Simulation summary

At the LDA level, a (001) slab of SiO<sub>2</sub> (about 9 Å thick, with sulfur in place of the outermost oxygen) shows an average nearest-neighbour interatomic distance of 1.655 Å, a geometric thickness (center to center of the outermost atoms) of 8.844 Å and a separation between a replacement atom and the closest atom in the rest of the thin film of 1.934 Å.
According to PBEsol, a (110) slab of chalcopyrite LiInSe<sub>2</sub> (space group I-42d) (film thickness 8.4 Å) has an average nearest-neighbour interatomic distance of 2.507 Å, a vertical distance between the film's topmost and bottommost nuclei of 6.943 Å and a shortest interatomic distance of 2.450 Å.
According to PBEsol, a (010) slab of RuVO<sub>4</sub> (space group P2<sub>1</sub>/c) (film thickness 9.5 Å) has an average nearest-neighbour interatomic distance of 1.853 Å, a vertical distance between the film's topmost and bottommost nuclei of 8.693 Å and a shortest interatomic distance of 1.703 Å.
At the r2SCAN+D3(BJ) level, an atomically thin sheet of 4Hb-TaSe<sub>2</sub> (space group P6<sub>3</sub>/mmc) (2-layer stack) shows an average nearest-neighbour interatomic distance of 2.593 Å, a geometric thickness (center to center of the outermost atoms) of 9.611 Å and an average spacing between neighboring layers of 6.317 Å.
According to PBE, a (11-20) slab of PbSnSSe (space group R3m) (film thickness 8.5 Å) has an average nearest-neighbour interatomic distance of 2.720 Å, a vertical distance between the film's topmost and bottommost nuclei of 6.632 Å and a shortest interatomic distance of 2.640 Å.
According to r2SCAN+D3(BJ), an atomically thin sheet of VSe<sub>2</sub> (space group P-3m1) (2-layer stack) has an average nearest-neighbour interatomic distance of 2.468 Å, a geometric thickness (center to center of the outermost atoms) of 9.304 Å and an average spacing between neighboring layers of 6.186 Å.
According to PBE, a (0001) slab of ordered Mg<sub>0.75</sub>Cd<sub>0.25</sub> (about 10 Å thick, with lead in place of the outermost cadmium) has an average nearest-neighbour interatomic distance of 3.117 Å, a geometric thickness (center to center of the outermost atoms) of 7.823 Å and a separation between a replacement atom and the closest atom in the rest of the thin film of 3.150 Å.
At the PBE level, the (100) surface of Co2NiSi6 (space group Immm) (5.7 Å film) shows an average nearest-neighbour interatomic distance of 2.307 Å, a vertical distance between the film's topmost and bottommost nuclei of 3.815 Å and a shortest interatomic distance of 2.295 Å.
At the PBEsol level, a (100) slab of ordered W<sub>0.5</sub>Mo<sub>0.5</sub> (space group Cmmm) (film thickness 9.4 Å) shows an average nearest-neighbour interatomic distance of 2.641 Å, a vertical distance between the film's topmost and bottommost nuclei of 7.573 Å and a shortest interatomic distance of 2.604 Å.
At the PBE level, a (001) slab of Mo<sub>2</sub>Fe (space group Fmmm) (film thickness 19.3 Å) shows an average nearest-neighbour interatomic distance of 2.599 Å, a vertical distance between the film's topmost and bottommost nuclei of 17.02 Å and a shortest interatomic distance of 2.578 Å.
According to PBE, the (11-20) surface of KCaCO3F (space group P-6m2) (10.3 Å film) has an average nearest-neighbour interatomic distance of 1.782 Å, a vertical distance between the film's topmost and bottommost nuclei of 9.727 Å and a shortest interatomic distance of 1.266 Å.
At the r²SCAN level, a (0001) slab of Te (space group P3<sub>1</sub>21) (film thickness 8.0 Å) shows an average nearest-neighbour interatomic distance of 2.657 Å, a vertical distance between the film's topmost and bottommost nuclei of 5.167 Å and a shortest interatomic distance of 2.657 Å.
According to PBEsol, a (100) slab of ordered Ta<sub>0.5</sub>Nb<sub>0.5</sub> (space group P2<sub>1</sub>/m) (film thickness 5.6 Å) has an average nearest-neighbour interatomic distance of 2.663 Å, a vertical distance between the film's topmost and bottommost nuclei of 4.233 Å and a shortest interatomic distance of 2.629 Å.
According to PBE, a (100) slab of HfZrN (space group Pmn2<sub>1</sub>) (film thickness 4.9 Å) has an average nearest-neighbour interatomic distance of 2.120 Å, a vertical distance between the film's topmost and bottommost nuclei of 3.182 Å and a shortest interatomic distance of 2.060 Å.
At the PBE level, a (10-10) slab of In<sub>3</sub>Al<sub>3</sub>P<sub>3</sub>Sb<sub>2</sub>As (space group P31m) (film thickness 6.3 Å) shows an average nearest-neighbour interatomic distance of 2.498 Å, a vertical distance between the film's topmost and bottommost nuclei of 5.197 Å and a shortest interatomic distance of 2.347 Å.
At the PBEsol level, a (100) slab of rutile SnO<sub>2</sub> (space group P4<sub>2</sub>/mnm) (film thickness 7.1 Å) shows an average nearest-neighbour interatomic distance of 2.024 Å, a vertical distance between the film's topmost and bottommost nuclei of 6.872 Å and a shortest interatomic distance of 2.005 Å.
According to PBE, a (10-11) slab of Zr (about 10 Å thick, with hafnium in place of the outermost zirconium) has an average nearest-neighbour interatomic distance of 3.059 Å, a geometric thickness (center to center of the outermost atoms) of 7.503 Å and a separation between a replacement atom and the closest atom in the rest of the thin film of 3.048 Å.
At the PBEsol level, the (001) surface of AuCu2Sn (space group Cmcm) (4.4 Å film) shows an average nearest-neighbour interatomic distance of 2.635 Å, a vertical distance between the film's topmost and bottommost nuclei of 2.732 Å and a shortest interatomic distance of 2.542 Å.
At the PBEsol level, a (010) slab of GeSi<sub>2</sub>N<sub>4</sub> (space group P2<sub>1</sub>/m) (film thickness 4.4 Å) shows an average nearest-neighbour interatomic distance of 1.700 Å, a vertical distance between the film's topmost and bottommost nuclei of 3.670 Å and a shortest interatomic distance of 1.615 Å.
According to PBEsol, a (11-20) slab of ordered Cd<sub>0.5</sub>Mg<sub>0.5</sub>S (space group P3m1) (film thickness 4.1 Å) has an average nearest-neighbour interatomic distance of 2.394 Å, a vertical distance between the film's topmost and bottommost nuclei of 2.475 Å and a shortest interatomic distance of 2.370 Å.
According to PBE, a (001) slab of alpha-cristobalite-like CO<sub>2</sub> (film thickness 9.9 Å) has an average nearest-neighbour interatomic distance of 1.339 Å, a vertical distance between the film's topmost and bottommost nuclei of 9.980 Å and a shortest interatomic distance of 1.185 Å.
According to PBE+D3(BJ), an atomically thin sheet of ordered W<sub>0.5</sub>Mo<sub>0.5</sub>Te<sub>2</sub> (space group Pmn2<sub>1</sub>) (2-layer stack) has an average nearest-neighbour interatomic distance of 2.740 Å, a geometric thickness (center to center of the outermost atoms) of 10.99 Å and an average spacing between neighboring layers of 6.834 Å.
At the PBEsol level, a (001) slab of LuN (space group Fm-3m) (film thickness 9.4 Å) shows an average nearest-neighbour interatomic distance of 2.268 Å, a vertical distance between the film's topmost and bottommost nuclei of 6.931 Å and a shortest interatomic distance of 2.266 Å.
At the PBE level, a (11-20) slab of EuAl<sub>2</sub>Si<sub>2</sub> (space group P-3m1) (film thickness 8.4 Å) shows an average nearest-neighbour interatomic distance of 2.590 Å, a vertical distance between the film's topmost and bottommost nuclei of 6.581 Å and a shortest interatomic distance of 2.451 Å.